DFT results

At the HSEsol level, a sheet of CaGe2As2 in R-3m (2 layers) shows a calculated lowest direct bandgap of 0.495 eV.

At the PBEsol+DMFT level, the (110) facet of titanium tungsten chromium nitride TiWCr2N2 in P4mm (6.2 Å film) shows a maximum long-time d-shell magnetic moment in the paramagnetic phase of 0.653 μ_B, a max. d-shell μ_inst of 2.229 μ_B and an effective mass enhancement of 1.318.

According to r²SCAN, the (0001) facet of NiGeO3 in R-3 (18.2 Å film) has a conduction band minimum below the vacuum level of 3.47 eV.

At the PBEsol+DMFT level, the (11-20) surface of Ti2FeCoSb2 in R3m (4.1 Å film) shows a maximum long-time d-shell magnetic moment in the paramagnetic phase of 0.748 μ_B, a max. d-shell μ_inst of 1.790 μ_B and an effective mass enhancement of 1.880.

According to vdW-DF2, γ-H4NBr has a G_Hill of 8.36 GPa, an E_VRH of 21.20 GPa, an elastic stiffness c11 of 26.46 GPa, an elastic stiffness c12 of 16.48 GPa, an elastic stiffness c13 of 6.48 GPa and an elastic stiffness c33 of 26.63 GPa.

According to PBEsol, a neutral native barium interstitial in barium strontium tin oxide Ba4SrSn3O12 in Im-3m (40-atom cell) has an electronic density of states near the Fermi level (within about 0.4 eV) of 0.566 states/eV per atom.

At the HSE06 level, the (010) facet of rubidium strontium tantalum oxide RbSr2TaO5 in Immm (9.4 Å film) shows a conduction band minimum below the vacuum level of 3.12 eV.

According to PET-OMAD-S (machine-learned potential), ordered MgSn0.5Si0.5As2 in I-4 has an aggregate shear-wave velocity VS of 2.350 km/s and a θD from elastic constants of 266.4 K.

According to HSE06, RhCsSeS in R3m has a density of 6.074 g/cm3, a mean distance to the closest neighbouring atom of 2.679 Å, an average bond length from Se to its 3 closest atoms of 2.503 Å and an average bond length from S to its 3 closest atoms of 2.452 Å.

According to PBEsol+DMFT, a neutral bromine-site vacancy (site 1 of 3) in rubidium manganese bromide Rb3Mn2Br7 in I4/mmm (24-atom cell) (remark: not the ground state) has a maximum long-time d-shell magnetic moment in the paramagnetic phase of 4.869 μ_B and a max. d-shell μ_inst of 4.883 μ_B.

At the r²SCAN level, Zr6FeGa2 in P-62m shows a formation energy from the elements of -0.36 eV per atom.

According to MACE-MPA-0+D3(BJ) (machine-learned potential), ordered In0.1Ga0.1Al0.8As0.8Sb0.2 in Pm has a B0 of 75 GPa.

According to PBEsol, the (101) facet of YGa6 intermetallic in P4/nbm (4.6 Å film) has a mean distance to the closest neighbouring atom of 2.518 Å, a distance between the top and bottom atomic planes of the slab of 4.514 Å and a minimum distance between any two atoms of 2.389 Å.

According to r²SCAN, Pd5Cu7 intermetallic in C2/m has an electronic density of states near the Fermi level (within about 0.4 eV) of 0.448 states/eV per atom.

According to PBEsol, Sr3Pt4Zn4 in I-42m has an electronic density of states near the Fermi level (within about 0.4 eV) of 0.348 states/eV per atom.

According to r²SCAN, ordered In0.8Ga0.2P0.8Sb0.2 in Imm2 has an average volume per atom of 26.3 A^3/atom.

At the optPBE-vdW level, the (10-11) facet of lanthanum niobium oxide La6NbO12 in R-3 (13.2 Å film) shows a calculated band gap of 0.00 eV.

At the r²SCAN level, Mg6SeS2Te3 in P31m shows a G_Hill of 16.07 GPa, an E_VRH of 43.05 GPa, a mixing energy relative to Mg2SeTe and Mg2STe in the P3m1 structure of -1.133 meV per atom, a Poisson's ratio (Voigt–Reuss–Hill average) of 0.339, a polycrystalline P-wave velocity of 4.494 km/s and an aggregate shear-wave velocity VS of 2.216 km/s.

At the PBEsol level, Mg2Pd3Bi intermetallic in C2/m shows an average volume per atom of 17.2 A^3/atom.

According to vdW-DF-cx, the (001) facet of Pd4Au intermetallic in Immm (20.8 Å film) (remark: doubtful: it includes the strain energy of another functional's geometry) has a γ_surf of 2.21 J/m².

According to PBEsol, the (100) facet of strontium iridium tin antimonide SrIr2SnSb in P4/nmm (6.6 Å film) has a γ_surf of 1.05 J/m².

At the HSE06 level, a neutral aluminum-site vacancy in sodalite-type Al6Cd4O12S (46-atom cell, from the pure elements) (remark: doubtful: it includes the strain energy of another functional's geometry) shows a formation energy E_f of 14.20 eV.

At the HSE06 level, the (100) facet of YTaAl intermetallic in P4/nmm (6.1 Å film) (remark: doubtful: it includes the strain energy of another functional's geometry) shows a γ_surf of 1.85 J/m².

At the r²SCAN level, a hafnium dopant on a cobalt site in cobalt boride Co2B in I4/mcm (1 in 16) shows an electronic density of states near the Fermi level (within about 0.4 eV) of 0.631 states/eV per atom, a DOS spin polarization near EF of -51.16 %, a total spin magnetic moment of the cell of 17.02 μ_B and a highest spin moment of any atom of 1.632 μ_B.

At the SevenNet-l3i5 (machine-learned potential) level, a neutral sulfur-on-hafnium antisite defect (next to 4 S and 2 Se) in VHf2S3Se3 in P1 (36-atom cell, from the pure elements) (remark: doubtful: it includes the strain energy of another functional's geometry) shows a formation energy E_f of 5.96 eV.

At the r²SCAN level, Ge substituting for C (site 1 of 2) in Ta5Nb5C2N3 in P3m1 (25% Ge) shows an a-axis lattice constant of 3.113 Å, a lattice parameter c of 25.15 Å, an average distance from the dopant site to its 6 nearest neighbors of 2.710 Å and a change in average atomic volume of 2.814 %.

According to r²SCAN, a tin dopant on an arsenic site in ordered In0.25Ga0.75P0.5As0.5 in Amm2 (1 in 8) has an a-axis lattice constant of 4.001 Å, a b lattice parameter of 8.034 Å, a lattice parameter c of 11.55 Å, an average distance from the dopant site to its 4 nearest neighbors of 2.617 Å and a change in average atomic volume of 1.567 %.

At the r²SCAN level, the (11-20) facet of Mg4Pt2PdAg intermetallic in R-3m (11.2 Å film) shows a WF of 4.11 eV.

At the r²SCAN level, Sc substituting for Ca in Ca4AlSn3 in C2/c (1 in 16) shows an electronic density of states near the Fermi level (within about 0.4 eV) of 0.305 states/eV per atom.

According to HSE06+D3, SiTe in Cmc21 has a calculated width of the largest electronic gap close to EF of 1.011 eV and a calculated ε(lowest unoccupied) − ε(highest occupied) of 1.011 eV. Experiment gives SiTe (amorphous) an optical gap of 1.24 eV (mobility edge to mobility edge transition, pump-probe reflectivity).

According to r²SCAN, a neutral silver-on-tin antisite defect in silver tin selenide Ag3SnSe3 in R-3 (28-atom cell) has an electronic density of states near the Fermi level (within about 0.4 eV) of 0.203 states/eV per atom.

According to r2SCAN-L, the (110) facet of TiTaIn2 intermetallic in P4/mmm (6.2 Å film) has a WF of 4.10 eV.